Calculated properties

MS-PBEl predicts that Sc_Ta in TaNb2MoS8 (P-6m2) (site fraction 1/4) has a density of states within about 0.4 eV of the Fermi level of 0.305 states/eV per atom, a spin polarisation near the Fermi level of -31.26 % and a largest spin moment on one atom of 0.575 μB.
r2SCAN meta-GGA gives V_Ga⁰ (next to 6 Ga and 8 Rh) in ScRh4Ga3 (Pmmm) (supercell of 32 atoms) a density of states within about 0.4 eV of the Fermi level of 0.270 states/eV per atom.
HSE06 hybrid DFT predicts that Ti_V in V6WSi (Pm-3) (site fraction 1/24) has a density of states within about 0.4 eV of the Fermi level of 0.592 states/eV per atom.
HSE06 hybrid DFT gives a neutral Ca vacancy (13-fold site) in SrCa3Zn2 (P4mm) (24-atom cell) a density of states within about 0.4 eV of the Fermi level of 0.722 states/eV per atom.
HSE06 hybrid DFT gives Rh2Cu5 (C2/c) a density of states within about 0.4 eV of the Fermi level of 0.512 states/eV per atom.
HSE06 hybrid DFT gives Nb4NiPt (P4mm) a density of states within about 0.4 eV of the Fermi level of 0.669 states/eV per atom and an energy of mixing from Nb2Pt and Nb2Ni in the P4/nmm structure of -9.868 meV/atom.
r2SCAN+rVV10 gives V_Si⁰ (site 3 of 3) in ordered CoNiSi1.5Ge2.5 (Cm) (supercell of 36 atoms) a density of states within about 0.4 eV of the Fermi level of 0.318 states/eV per atom.
HSE06 hybrid DFT predicts that Bi_Mg in Mg2TiIn3S8 (R-3m) (site fraction 1/4) has a density of states within about 0.4 eV of the Fermi level of 0.167 states/eV per atom, a spin polarisation near the Fermi level of 37.10 %, a net spin moment of the cell of 2.45 μB and a largest spin moment on one atom of 0.956 μB.
HSEsol gives O_i⁰ in MgAu4CuAl2 (R-3m) (supercell of 32 atoms) a density of states within about 0.4 eV of the Fermi level of 0.223 states/eV per atom.
AM05 gives MnIr4Ga3 (I4/mmm) a density of states within about 0.4 eV of the Fermi level of 0.330 states/eV per atom, a spin polarisation near the Fermi level of 53.99 % and a largest spin moment on one atom of 3.568 μB.
r2SCAN meta-GGA gives a neutral W vacancy in Nb3W (R-3m) (32-atom cell) a density of states within about 0.4 eV of the Fermi level of 1.082 states/eV per atom.
AM05 gives Al substituting for Si (site 5 of 8) in GeSi4C2 (Cm) (1 in 24) a density of states within about 0.4 eV of the Fermi level of 0.202 states/eV per atom.
HSE06 hybrid DFT gives V_Ba⁰ (16-fold site) in Ba4SrGaAl5 (P-6m2) (supercell of 44 atoms) a density of states within about 0.4 eV of the Fermi level of 0.570 states/eV per atom.
r2SCAN meta-GGA gives Cl_P (next to 6 Cr and 3 Nb) in NbCrP (P31m) (site fraction 1/9) a density of states within about 0.4 eV of the Fermi level of 0.669 states/eV per atom, a spin polarisation near the Fermi level of -4.50 % and a largest spin moment on one atom of 1.926 μB.
r2SCAN meta-GGA gives Ir3Al4 (C2/m) a density of states within about 0.4 eV of the Fermi level of 0.372 states/eV per atom.
r2SCAN-L predicts that In_Ir in Cu3Au-type TiIr3 (site fraction 1/24) has a density of states within about 0.4 eV of the Fermi level of 0.689 states/eV per atom.